formula  space group  theory  remark  ΔH_mix relative to Fe2Pd8Pt (C2/m) and Cu2Pd8Pt (C2/m) [meV/atom]
monoclinic FeCuPd8Pt intermetallic  Cm  AM05  doubtful: it includes the strain energy of another functional's geometry  -5.975